DFT results

* LaCo2Ge2 [I4/mmm], on the lattice of LaAu2Ge2: HISS magnetic moment 0.70 μB per atom